Simulation summary

harmonic transition-state theory on optB88-vdW//rev-vdW-DF2 gives splitting of AlH2(N(CH3)3)* into AlH2* and N(CH3)3* on the Al/Rh termination of RhAl(110) (remark: the same calculation in rev-vdW-DF2 missed its lab check on barriers) a log10 of the forward rate constant in s⁻¹ (200 °C) of 5.9, a log10 of the forward rate constant in s⁻¹ (300 °C) of 7.2, a log10 of the forward rate constant in s⁻¹ (400 °C) of 8.2 and a log10 of the backward rate constant in s⁻¹ (300 °C, per site at unit coverages) of 8.6.

harmonic transition-state theory on optB88-vdW//rev-vdW-DF2 gives splitting of chemisorbed Al(C2H5)Cl2 into adsorbed Al(C2H5)Cl and a chlorine adatom on Al-terminated Al3Ta(110) (remark: the same calculation in rev-vdW-DF2 missed its lab check on barriers) a log10 of the forward rate constant in s⁻¹ (200 °C) of 8.0, a log10 of the forward rate constant in s⁻¹ (300 °C) of 8.9, a log10 of the forward rate constant in s⁻¹ (400 °C) of 9.6, a log10 of the backward rate constant in s⁻¹ (300 °C, per site at unit coverages) of 12.5 and a log10 of the reaction probability per collision from the gas (300 °C) of 0.0.

harmonic transition-state theory on RPBE//rev-vdW-DF2 gives formation of cyclo[C(CCH3)CHCHCHCH]* and H* from cyclo[C(CHCH3)CHCHCHCH]* on the NiAl(110) facet with Al/Ni termination (remark: the reactant is unbound in this method, so this means little) a log10 of the forward rate constant in s⁻¹ (200 °C) of 2.3, a log10 of the forward rate constant in s⁻¹ (300 °C) of 4.2 and a log10 of the forward rate constant in s⁻¹ (400 °C) of 5.6.

harmonic transition-state theory on optB88-vdW//rev-vdW-DF2 predicts that the bond scission of adsorbed Al(CH3)Cl2 that gives Al(CH3)Cl* and Cl* on rhodium (111) (remark: the same calculation in rev-vdW-DF2 missed its lab check on barriers) has a log10 of the forward rate constant in s⁻¹ (200 °C) of 11.5, a log10 of the forward rate constant in s⁻¹ (300 °C) of 11.7, a log10 of the forward rate constant in s⁻¹ (400 °C) of 11.8, a log10 of the backward rate constant in s⁻¹ (300 °C, per site at unit coverages) of 10.4 and a log10 of the reaction probability per collision from the gas (300 °C) of 0.0.

harmonic transition-state theory on optB88-vdW//rev-vdW-DF2 predicts that the surface step Ir(CH2CHCH2)(CO)3* + O* → Ir(CO)3* + CH2CH(CH2)O* on the (111) face of iridium (remark: the same calculation in rev-vdW-DF2 missed its lab check on barriers; a bond is so stretched that an adsorbate may be little more than its pieces; a ligand is bound by another atom than usual; the saddle is only one stage's, and another may be higher; the barrier may be far too high, as the path may not begin at the reactant's lowest pose; DFT didn't follow the whole path) has a log10 of the forward rate constant in s⁻¹ (200 °C, per site at unit coverages) of -13.8, a log10 of the forward rate constant in s⁻¹ (300 °C, per site at unit coverages) of -9.2 and a log10 of the forward rate constant in s⁻¹ (400 °C, per site at unit coverages) of -5.9.

harmonic transition-state theory on optB88-vdW//rev-vdW-DF2 predicts that the surface step CH3C(C)CCH2* + O* → CH3C(C)CCH* + OH* on the (0001) face of ruthenium (remark: the same calculation in rev-vdW-DF2 missed its lab check on barriers) has a log10 of the forward rate constant in s⁻¹ (200 °C, per site at unit coverages) of -2.2, a log10 of the forward rate constant in s⁻¹ (300 °C, per site at unit coverages) of 0.6, a log10 of the forward rate constant in s⁻¹ (400 °C, per site at unit coverages) of 2.5 and a log10 of the backward rate constant in s⁻¹ (300 °C, per site at unit coverages) of 4.0.

harmonic transition-state theory on r2SCAN+rVV10//rev-vdW-DF2 predicts that the reaction MoCp2* → Mo(Cp)* + (Cp)* on Si-terminated tetragonal MoSi2(112) (remark: the same calculation in rev-vdW-DF2 missed its lab check on barriers; the saddle is mainly another motion than the bond's breaking) has a log10 of the forward rate constant in s⁻¹ (200 °C) of 9.1, a log10 of the forward rate constant in s⁻¹ (300 °C) of 9.8 and a log10 of the forward rate constant in s⁻¹ (400 °C) of 10.3.

harmonic transition-state theory on r2SCAN+rVV10//rev-vdW-DF2 gives decomposition of adsorbed Mo(CH2CHCH2)3(CH2CHCH) to adsorbed Mo(CH2CHCH2)3 and adsorbed CH2CHCH on the Mo(110) surface (remark: the same calculation in rev-vdW-DF2 missed its lab check on barriers; the barrier may be far too high, as the path may not begin at the reactant's lowest pose; only an estimate, as no saddle converged) a log10 of the forward rate constant in s⁻¹ (200 °C) of -3.2, a log10 of the forward rate constant in s⁻¹ (300 °C) of 0.0, a log10 of the forward rate constant in s⁻¹ (400 °C) of 2.2 and a log10 of the backward rate constant in s⁻¹ (300 °C, per site at unit coverages) of -4.2.

harmonic transition-state theory on optB88-vdW//rev-vdW-DF2 gives the reaction TiCl* → Ti* + Cl* on Si/Ti-terminated C54-TiSi2(131) (axes a < b < c) (remark: the same calculation in rev-vdW-DF2 missed its lab check on barriers) a log10 of the forward rate constant in s⁻¹ (200 °C) of 3.7, a log10 of the forward rate constant in s⁻¹ (300 °C) of 5.2, a log10 of the forward rate constant in s⁻¹ (400 °C) of 6.3 and a log10 of the backward rate constant in s⁻¹ (300 °C, per site at unit coverages) of 10.3.

harmonic transition-state theory on optB88-vdW//rev-vdW-DF2 gives splitting of chemisorbed CH3F into adsorbed CH3 and a fluorine adatom on Al-terminated Al3Ti(110) (remark: the same calculation in rev-vdW-DF2 missed its lab check on barriers) a log10 of the forward rate constant in s⁻¹ (200 °C) of 8.5, a log10 of the forward rate constant in s⁻¹ (300 °C) of 9.2, a log10 of the forward rate constant in s⁻¹ (400 °C) of 9.8, a log10 of the backward rate constant in s⁻¹ (300 °C, per site at unit coverages) of -8.0 and a log10 of the reaction probability per collision from the gas (300 °C) of -3.0.

harmonic transition-state theory on r2SCAN+rVV10//rev-vdW-DF2 gives the reaction Ir(cyclo[CCH2CH2CHCHCH2CH2CH])(EtCp)* → Ir(EtCp)* + cyclo[CCH2CH2CHCHCH2CH2CH]* on Si-terminated IrSi(011) (axes b < a < c) (remark: the same calculation in rev-vdW-DF2 missed its lab check on barriers; the path may rise further; the barrier may be far too high, as the path may not begin at the reactant's lowest pose; only an estimate, as no saddle converged) a log10 of the forward rate constant in s⁻¹ (200 °C) of -3.8, a log10 of the forward rate constant in s⁻¹ (300 °C) of -0.5, a log10 of the forward rate constant in s⁻¹ (400 °C) of 1.8 and a log10 of the backward rate constant in s⁻¹ (300 °C, per site at unit coverages) of -10.9.

harmonic transition-state theory on RPBE//rev-vdW-DF2 predicts that the reaction TiCpN* → Ti(Cp)* + N* on N/Ti-terminated TiN(100) has a log10 of the forward rate constant in s⁻¹ (200 °C) of -15.9, a log10 of the forward rate constant in s⁻¹ (300 °C) of -10.7, a log10 of the forward rate constant in s⁻¹ (400 °C) of -7.0 and a log10 of the backward rate constant in s⁻¹ (300 °C, per site at unit coverages) of 11.6.

harmonic transition-state theory on RPBE//rev-vdW-DF2 gives the reaction SiIOCH(CH2N(CH3)2)(CH3)* → SiOCH(CH2N(CH3)2)(CH3)* + I* on Si-terminated NiSi2(111) (remark: close to its periodic image, so may depend on the cell's size) a log10 of the forward rate constant in s⁻¹ (200 °C) of 12.5, a log10 of the forward rate constant in s⁻¹ (300 °C) of 12.5, a log10 of the forward rate constant in s⁻¹ (400 °C) of 12.5 and a log10 of the backward rate constant in s⁻¹ (300 °C, per site at unit coverages) of 11.4.

harmonic transition-state theory on rev-vdW-DF2 predicts that the bond scission of adsorbed AlHBr2 that gives AlBr2* and H* on tungsten (110) (remark: this method missed its lab check on barriers) has a log10 of the forward rate constant in s⁻¹ (200 °C) of 11.6, a log10 of the forward rate constant in s⁻¹ (300 °C) of 11.9, a log10 of the forward rate constant in s⁻¹ (400 °C) of 12.2 and a log10 of the reaction probability per collision from the gas (300 °C) of 0.0.

harmonic transition-state theory on optB88-vdW//rev-vdW-DF2 predicts that the decomposition of the TaF adsorbate to Ta and F adatoms on silicon-terminated TaSi2(10-12) (remark: the same calculation in rev-vdW-DF2 missed its lab check on barriers) has a log10 of the forward rate constant in s⁻¹ (200 °C) of -1.2, a log10 of the forward rate constant in s⁻¹ (300 °C) of 1.3, a log10 of the forward rate constant in s⁻¹ (400 °C) of 3.1 and a log10 of the backward rate constant in s⁻¹ (300 °C, per site at unit coverages) of 13.1.

harmonic transition-state theory on RPBE//rev-vdW-DF2 predicts that the reaction Al(EtCp)* → Al* + (EtCp)* on Al-terminated RuAl(100) (remark: DFT didn't follow the whole path) has a log10 of the forward rate constant in s⁻¹ (200 °C) of 5.4, a log10 of the forward rate constant in s⁻¹ (300 °C) of 6.4, a log10 of the forward rate constant in s⁻¹ (400 °C) of 7.2, a log10 of the backward rate constant in s⁻¹ (300 °C, per site at unit coverages) of 3.7 and a log10 of the reaction probability per collision from the gas (300 °C) of -10.7.

harmonic transition-state theory on rev-vdW-DF2 predicts that the reaction cyclo[CH(SiH3)CHCHCHCH]* → (Cp)* + SiH3* on Si-terminated Mo3Si(110) (remark: this method missed its lab check on barriers) has a log10 of the forward rate constant in s⁻¹ (200 °C) of 9.9, a log10 of the forward rate constant in s⁻¹ (300 °C) of 10.5, a log10 of the forward rate constant in s⁻¹ (400 °C) of 11.0, a log10 of the backward rate constant in s⁻¹ (300 °C, per site at unit coverages) of 9.4 and a log10 of the reaction probability per collision from the gas (300 °C) of 0.0.

harmonic transition-state theory on optB88-vdW//rev-vdW-DF2 predicts that the reaction Mo((CH3)3CNH)(NH2)* → Mo((CH3)3CNH)(NH)* + H* on Mo/N-terminated β-Mo2N(001) (remark: the same calculation in rev-vdW-DF2 missed its lab check on barriers; the program warned about an electronic state) has a log10 of the forward rate constant in s⁻¹ (200 °C) of 1.4, a log10 of the forward rate constant in s⁻¹ (300 °C) of 3.6 and a log10 of the forward rate constant in s⁻¹ (400 °C) of 5.0.

harmonic transition-state theory on optB88-vdW//rev-vdW-DF2 gives Ti(C5H5)Cl3(ad) + AlCl3(ad) → Ti(C5H5)Cl2(ad) + AlCl4(ad) on γ-TiAl(110) (Al-terminated) (remark: the same calculation in rev-vdW-DF2 missed its lab check on barriers; DFT didn't follow the whole path; further bonds break past the saddle) a log10 of the forward rate constant in s⁻¹ (200 °C, per site at unit coverages) of 8.0, a log10 of the forward rate constant in s⁻¹ (300 °C, per site at unit coverages) of 8.5, a log10 of the forward rate constant in s⁻¹ (400 °C, per site at unit coverages) of 8.9 and a log10 of the backward rate constant in s⁻¹ (300 °C, per site at unit coverages) of 5.8.

harmonic transition-state theory on rev-vdW-DF2 gives the reaction CH3CH2CH2CH3* → CH3CH2CH2CH2* + H* on Ni(111) (remark: this method missed its lab check on barriers) a log10 of the forward rate constant in s⁻¹ (200 °C) of 5.3, a log10 of the forward rate constant in s⁻¹ (300 °C) of 6.5, a log10 of the forward rate constant in s⁻¹ (400 °C) of 7.3, a log10 of the backward rate constant in s⁻¹ (300 °C, per site at unit coverages) of 7.4 and a log10 of the reaction probability per collision from the gas (300 °C) of -5.2.

harmonic transition-state theory on r2SCAN+rVV10//rev-vdW-DF2 gives C2H5* dissociation to CH3CH* + H* on Ni-terminated δ-Ni2Si(100) (cell axes ordered b < a < c) (remark: the same calculation in rev-vdW-DF2 missed its lab check on barriers) a log10 of the forward rate constant in s⁻¹ (200 °C) of 6.5, a log10 of the forward rate constant in s⁻¹ (300 °C) of 7.7, a log10 of the forward rate constant in s⁻¹ (400 °C) of 8.5 and a log10 of the backward rate constant in s⁻¹ (300 °C, per site at unit coverages) of 10.5.

harmonic transition-state theory on optB88-vdW//rev-vdW-DF2 gives the loss of one H atom from adsorbed CHOH to the Al/Ir-terminated IrAl(110) surface, leaving HCO* and H* (remark: the same calculation in rev-vdW-DF2 missed its lab check on barriers) a log10 of the forward rate constant in s⁻¹ (200 °C) of 10.7, a log10 of the forward rate constant in s⁻¹ (300 °C) of 11.1, a log10 of the forward rate constant in s⁻¹ (400 °C) of 11.5 and a log10 of the backward rate constant in s⁻¹ (300 °C, per site at unit coverages) of 4.0.

harmonic transition-state theory on RPBE//rev-vdW-DF2 gives the reaction C2* → 2 C* on Si-terminated tetragonal WSi2(112) (remark: the surface itself rearranges) a log10 of the forward rate constant in s⁻¹ (200 °C) of -6.2, a log10 of the forward rate constant in s⁻¹ (300 °C) of -2.8, a log10 of the forward rate constant in s⁻¹ (400 °C) of -0.4 and a log10 of the backward rate constant in s⁻¹ (300 °C, per site at unit coverages) of 0.1.

harmonic transition-state theory on optB88-vdW//rev-vdW-DF2 predicts that the dissociation step *CHC → *CH + *C on the (110) facet of CoSi2 terminated by both Co and Si (remark: the same calculation in rev-vdW-DF2 missed its lab check on barriers) has a log10 of the forward rate constant in s⁻¹ (200 °C) of -3.6, a log10 of the forward rate constant in s⁻¹ (300 °C) of -0.7, a log10 of the forward rate constant in s⁻¹ (400 °C) of 1.3 and a log10 of the backward rate constant in s⁻¹ (300 °C, per site at unit coverages) of 0.9.